With SevenNet-0 (machine-learned potential), we obtain for Zr3Si3N8 (space group R-3m) (remark: without LO-TO splitting) an ω_max(Γ) of 875 cm⁻¹.
Calculations on KGe3P3 (space group Pmc2_1) (+1.2% equibiaxial strain in (001)) with HSE03 yield a calculated band gap of 1.39 eV.
With PBEsol, we obtain for ordered Hf0.5Zr0.5C (space group R-3m) a lowest zone-center optical phonon frequency (negative if imaginary) of 165.4 cm⁻¹.
With rev-vdW-DF2, we obtain for Ca2Sr2As2O (space group Cmm2) (-2% equibiaxial strain in (100)) a me* of 0.26 m_0.